First-principles data

r²SCAN predicts that a (211)-oriented surface of Ge3N4 (P-43m) has a surface energy per unit area of 1.6 J m⁻².

r²SCAN predicts that ZrRu2O6 (P21/c) has a mass per unit volume of 6.35 g/cm^3, a formation energy ΔE_cp relative to the most competing phases of 84 meV per atom, a cohesion energy of 5.88 eV per atom and a total density of states (TDOS) at E_F of 0.21 per eV per atom.